First-principles data

Within transition-state theory on r²SCAN+rVV10, MoCl5 adsorbed on a full inhibitor layer of 1,3-diisopropylimidazol-2-ylidene (bound by IiPr → C9H15N2* + ½ H2; 1.7 per nm²), less one molecule per cell, on bare TiN(100) surface (1.78 nm² cell, gas at 10 Pa) (remark: not checked against measurements; its electronic state is in doubt; with estimated vibrations) is found to have a log10 of the equilibrium fractional coverage by the intact molecule at 400 °C, ignoring reactions of 0.0.
(1-ethyl-1,4-cyclohexadiene)(ethylbenzene)ruthenium adsorbed on amorphous WO3 with 4.1 OH per nm² (a model of tungsten's native oxide) (1.46 nm² cell, gas at 10 Pa) was studied in transition-state theory on r²SCAN+rVV10 (remark: not checked against measurements; an electron probably moves on adsorption; crowded by its periodic images; one patch of a glass that a learned potential made; the adsorbed molecule is an ion), where its log10 of the equilibrium fractional coverage by the intact molecule at 250 °C, ignoring reactions equals -3.2.
Within transition-state theory on rev-vdW-DF2//r²SCAN+rVV10, tricarbonyl(1,3-cyclohexadiene)ruthenium adsorbed on a full inhibitor layer of aniline (bound by aniline → C6H6N* + ½ H2; 5.4 per nm²), less one molecule per cell, on bare Cu(111) slab (1.48 nm² cell, gas at 10 Pa) (remark: not checked against measurements; with estimated vibrations) is found to have a log10 of the equilibrium fractional coverage by the intact molecule at 250 °C, ignoring reactions of -10.6.
Tetrakis(dimethylamido)hafnium adsorbed on a full inhibitor layer of 1,2,4-triazole (bound by triazole + OH* → C2H2N3* + H2O; 4.2 per nm²), less one molecule per cell, on amorphous HfO2 with 6.7×10¹⁴ OH/cm² (1.19 nm² cell, gas at 10 Pa) was studied in transition-state theory on HSE06-D3(BJ)//r²SCAN+rVV10 (remark: not checked against measurements; one patch of a glass that a learned potential made; with estimated vibrations), where its log10 of the equilibrium fractional coverage by the intact molecule at 250 °C, ignoring reactions equals -9.6.
Within transition-state theory on optB88-vdW//r²SCAN+rVV10, MoCl5 adsorbed on a full inhibitor layer of butylsilane (bound by SiH3(nBu) → SiC4H11* + ½ H2; 4.7 per nm²), less one molecule per cell, on bare W(110) (1.48 nm² cell, gas at 10 Pa) (remark: not checked against measurements; the adsorbed precursor is ionized, so this holds only at about one per cell; the reference layer relaxed to a lower form; with estimated vibrations) is found to have a log10 of the equilibrium fractional coverage by the intact molecule at 400 °C, ignoring reactions of 0.0.
Within transition-state theory on optB88-vdW//r²SCAN+rVV10, trihydrido(trimethylamine)aluminium adsorbed on a full inhibitor layer of (dimethylamino)trimethylsilane (bound by SiMe3(NMe2) + H* → SiC3H9* + C2H7N; 2.8 per nm²), less one molecule per cell, on amorphous SiO2 with 4.1×10¹⁴ OH/cm² (1.45 nm² cell, gas at 10 Pa) (remark: not checked against measurements; one patch of a glass that a learned potential made; the slab has a lower form; with estimated vibrations) is found to have a log10 of the equilibrium fractional coverage by the intact molecule at 250 °C, ignoring reactions of -5.1.
Within transition-state theory on r²SCAN+rVV10, HfCl4 adsorbed on a full inhibitor layer of butylsilane (bound by SiH3(nBu) → SiC4H10* + H2; 6.3 per nm²) on bare Ru(0001) slab (1.57 nm² cell, gas at 10 Pa) (remark: not checked against measurements; the reference layer relaxed to a lower form; with estimated vibrations) is found to have a log10 of the equilibrium fractional coverage by the intact molecule at 250 °C, ignoring reactions of -10.0.
Within transition-state theory on optB88-vdW//r²SCAN+rVV10, MoOF4 adsorbed on a full inhibitor layer of acetic acid (bound by AcOH → C2H3O* + O* + ½ H2; 3.9 per nm²) on bare Mo(110) slab (1.54 nm² cell, gas at 10 Pa) (remark: not checked against measurements; with estimated vibrations) is found to have a log10 of the equilibrium fractional coverage by the intact molecule at 400 °C, ignoring reactions of -1.7.